Formula; Space group; Functional; Result
MgGa2TeO6; C2/c; HSE06; "computed minimum direct band gap 4.30 eV; computed SOC-corrected band gap 4.23 eV; computed minimum direct band gap with spin-orbit coupling 4.26 eV"
Fe2OF3; Imma; HSE06; computed minimum direct band gap 2.74 eV
KNaTiO3; C2/c; GW (G0W0@r²SCAN); "computed minimum direct band gap 6.46 eV; Z factor at the valence band edge 0.76; renormalisation factor Z at the conduction-band minimum 0.76"
NaBi3O2(PO4)2; P1; r2SCAN; "computed minimum direct band gap 3.92 eV; computed SOC-corrected band gap 3.28 eV"